formula  symmetry  functional  Hill shear modulus [GPa]  VRH Young's modulus [GPa]  polycrystalline Poisson's ratio ν (Hill average)  vL (polycrystal) [km/s]  transverse wave speed cT in a polycrystalline solid [km/s]
ordered Sc0.25In0.25Al0.5N  C2/m  PBEsol  145.0  357.5  0.233  8.650  5.105